* TiVO4 (titanium vanadium oxide), film with its surfaces parallel to the (110) planes, about 14 Å thick ({112} on the underlying tetragonal axes), with Se for the outermost O: HSE06 hybrid DFT work function 5.72 eV
* Fe-Co-Ni compound FeCo2Ni (R3m, no. 160), (11-20) surface plane, 6.2 Å film: r2SCAN meta-GGA work function 4.24 eV
* Ni-Cu-Al compound NiCuAl2 (R3m, no. 160), (11-20) surface plane, 4.1 Å film: SOGGA work function 4.30 eV
* CaCo2P2 (P4/nmm), (100) surface, 11.5 Å film: BEEF-vdW work function 4.06 eV